First-principles data

1T-TaS2 (P-3m1), -1.2% biaxial strain in the (0001) plane by HSE06+D3(BJ) → lowest Γ-point phonon frequency excluding acoustic modes (imaginary reported as negative) 247.8 cm-1
Cd3ZnS3Se (No. 160) by GGA-PBEsol → calculated lowest direct bandgap 1.007 eV